First-principles data

According to r2SCAN+U and HSE06, NiCoGeO4 in Imma has a highest polar longitudinal frequency of 770 cm-1.
At the r²SCAN level, ZrAuIn in F-43m shows a vibrational free energy (50 K) of 25 meV/atom, a vibrational free energy (100 K) of 20 meV/atom, a vibrational free energy (200 K) of -2 meV/atom, a vibrational free energy (298 K) of -36 meV/atom, a vibrational free energy (600 K) of -184 meV/atom and a vibrational free energy (1000 K) of -439 meV/atom.